Computed values

Q: What does SevenNet-l3i5 (machine-learned potential) give for Cs2Nb2I3Br3 (Amm2) (+0.5% biaxial strain in the (001) plane)?
A: The average volume per atom is 40.8 A^3/atom.